First-principles data

According to hybrid DFT (HSE06), diffusion of the O self-interstitial along the (111) twin boundary in monoclinic HfO2 (charge state q = -2) (remark: the same calculation in r2SCAN missed its lab check; no finite-size charge correction; the two grains differ in potential) has a migration barrier (along [1-10]) of 1.80 eV, a migration barrier (in the plane, perpendicular to [1-10]) of 1.93 eV and a migration barrier in the easiest direction minus the bulk's of 1.56 eV.

According to ωB97M-V/SMD//B3LYP-D4, Si-Si bond cleavage in Si(SiH₃)(OH)₂-SiH₃ (a cluster model of silicon) by OH⁻ in aqueous solution (cluster-continuum, 1 added explicit waters, etchant at 1 M, addition–elimination via an adduct) (remark: this method missed its lab check; with so few waters the separated reactants lie too high, so the etchant seems too reactive) has a Gibbs energy of the product complex relative to the separated reactants (25 °C) of -142.5 kJ/mol.

According to PBEsol on HSE06 geometries, a Hf–Li defect pair (Hf_Si–Liᵢ) in quartz (silica) in P3₂21 (charge 0, spin 1/2, about C2 symmetry, nucleus: Si with 4 O at 1.60 to 1.63 Å, 3.17 Å from the atom with the most spin, mean of 2 alike) (remark: this charge is never the stable one; the isotropic part lacks core polarization) has an isotropic ²⁹Si hyperfine coupling a of 2.28 MHz and an axial ²⁹Si hyperfine coupling b (A∥ = a + 2b) of 0.24 MHz.

At the DFT (r2SCAN) level, an O atom (bonded to 1 Ga and 3 Zn at 1.85 to 2.13 Å) in amorphous gallium zinc oxide with an atomic Ga:Zn ratio of 1:2 (no defects, quench #5) (remark: such values missed their lab check; a learned potential made the glass; the sign means little, as η is near 1) shows a quadrupole coupling C_Q of ¹⁷O of 2.74 MHz and a field-gradient asymmetry η of 0.97.

At the DFT (PBEsol) level, Ga-substituted BaZrO₃ perovskite (2 Ga replacing Zr, 1 O vacancy, 8-f.u. cell) (lowest-energy supercell configuration found, free of stress, orthorhombic Amm2, pseudocubic cell edges a ≤ b ≤ c) (remark: the same calculation in r2SCAN+rVV10 missed its lab check) shows a soft-mode frequency along a of 122 cm-1, a soft-mode frequency along b of 122 cm-1, a soft-mode frequency along c of 106 cm-1, a soft-mode share of the ionic permittivity along a of 0.14, a soft-mode share of the ionic permittivity along b of 0.14 and a soft-mode share of the ionic permittivity along c of 0.53.

According to rev-vdW-DF2, an individual ruthenium adatom on the surface of monolayer 1T-PtS₂ (remark: the same calculation in r2SCAN+rVV10 missed its lab check on metal adatoms; the adatom is metastable, as it's lower once it enters or rearranges the surface; functionals disagree on its spin) has an adsorption energy from the free atom (negative if bound) of -3.851 eV.

At the hybrid DFT (HSE06) level, a C–N defect pair (C_Ge–N_Ge) in diamond-cubic germanium (at the measured lattice, charge -2, spin 1/2, about C1 symmetry, nucleus: Ge with 3 Ge at 2.49 to 2.53 Å, with the most spin) (remark: probably depends on the cell's size; the isotropic part lacks core polarization) shows a principal ⁷³Ge hyperfine value (smallest in size) of -198 MHz, a principal ⁷³Ge hyperfine value (middle in size) of -199 MHz and a principal ⁷³Ge hyperfine value (largest in size) of -223 MHz.

According to DFT (r2SCAN), the 4H polytype of SiC (P6₃mc) in which oxygen occupies 1.56% of the silicon sites (7.6×10²⁰ dopants per cm³) (neutral dopants in a periodic supercell, hexagonal site with 4 C neighbours, lattice fixed at the undoped host's r2SCAN values, site symmetry m, without spin-orbit coupling) (remark: not checked against measurements; another form is close in energy, and other methods may prefer it) has a calculated mean energy of the second-lowest minority-spin impurity band in the gap (above the valence band edge) of 2.36 eV, a calculated bottom of the second-lowest minority-spin impurity band in the gap (above the valence band edge) of 2.29 eV, a calculated top of the second-lowest minority-spin impurity band in the gap (above the valence band edge) of 2.52 eV, a filling of the second-lowest minority-spin impurity band in the gap of 0.0 %, a share on O of the second-lowest minority-spin impurity band in the gap of 10 % and a share on O's neighbors of the second-lowest minority-spin impurity band in the gap of 49 %.

According to r2SCAN molecular dynamics, the recoil ejection of Cl from the surface of initially bare TiN(111), ending in Ti, then modified (N replaced by 3 Cl: 3.2 per nm²) (single trajectory, topmost Cl bonded to 3 Ti atoms of the slab and given 5.047 eV of kinetic energy along the outward normal, 0.93 nm² supercell, T = 0 K) has a force pulling the Cl back (at 10.07 fs) of 2.00 eV/Å, a force pulling the Cl back (at 21.82 fs) of 1.82 eV/Å, a force pulling the Cl back (at 35.43 fs) of 1.46 eV/Å, a force pulling the Cl back (at 48.54 fs) of 1.14 eV/Å, a force pulling the Cl back (at 65.38 fs) of 0.77 eV/Å and a force pulling the Cl back (at 85.03 fs) of 0.49 eV/Å.

At the RPBE level, a periodically ordered alloy containing 1 Zr_Mo per 16 Mo lattice sites in molybdenum in Im3̄m (Mo₁₅Zr (Pm-3m), neutral cell, [100] uniaxial tension with lateral and shear stresses relaxed) shows a true tensile stress (at 12.5% tensile strain) of 24.9 GPa and a true tensile stress (at 15% tensile strain) of 24.3 GPa.

At the PBE0-D3(BJ)//ωB97X-D3(BJ) level, SiF₂(CH₂CH₃)₂ + Zn(C₂H₅)₂ → SiF(CH₂CH₃)₃ + Zn(C₂H₅)F (gas-phase ligand exchange) (remark: not checked against measurements) shows a reaction enthalpy at 298 K of 35.9 kJ/mol.

At the DFT (r2SCAN) level, La on Ca's site next to Na on Ca's site in CaF2 in Fm-3m (in its lowest form at each charge) (remark: not checked against measurements) shows a transition level above valence band (0/-1) of 7.87 eV, a pressure coefficient of the transition level's height above the valence band (0/-1) of 31 meV/GPa and a pressure coefficient of the transition level's depth below the conduction band (0/-1) of 36 meV/GPa.

According to r2SCAN molecular dynamics, a PKA on the As sublattice of aluminum arsenide in F4̄3m (one simulation of a primary knock-on atom with 4 bonds to aluminum, 0 K cell of 144 atoms, launched with 14.3 eV roughly 3° off [111] and 68° from head-on toward a bonded neighbor, launch line passing 2.1 Å from the aluminum atom 4.2 Å ahead) has a time of the highest potential energy of 159.6 fs, a distance of the struck atom from its site (at the highest potential energy) of 4.66 Å, a closest Al-Al approach in the cell of 2.34 Å, a closest Al-As approach in the cell of 2.18 Å and a closest As-As approach in the cell of 2.16 Å.

At the RPBE level, chromium solute at the Σ11[11̄0](113) symmetrical tilt grain boundary in face-centered cubic copper (one impurity atom per 0.85 nm²) (remark: only its sign in r2SCAN was checked against measurements) shows a Rice-Wang change in the work of separation per solute atom (negative if embrittling) (solute at its most stable site on either fracture surface) of 0.21 eV.

According to PBEsol ΔSCF on r2SCAN+rVV10 geometries, a surface Zr atom (bonded to 6 O, and to Br of the adsorbate; 1.5 Å below the adsorbate-free surface's top heavy atom; one of 2 alike) beside the adsorbed product of the step O-H* + ZrBr4 → O-ZrBr3* + HBr on OH-terminated m-ZrO₂(1̄11) (4.5 bridging OH nm⁻²) (surface coverage 0.75 nm⁻²) (remark: its lab check passed, but had no case like this; its calibration, in a metal, may not carry over; the product may have lower forms; less sure for a transition metal in a compound) has a core-level Zr 3d5/2 binding energy (from the vacuum level of the adsorbate-free surface, calibrated to one measured line) of 185.59 eV.

At the HISS level, a regular Hf atom (as a self-trapping site) near the interface of amorphous HfO2 on amorphous In3GaZn2O8 (4.0 Å into the amorphous HfO2 from interface 2, at a site bonded to 5 O, Fermi level at the VBM of amorphous In3GaZn2O8) (remark: one site in one model; not checked against measurements) shows a formation energy from the neutral site as built (charge 0) of 0.00 eV.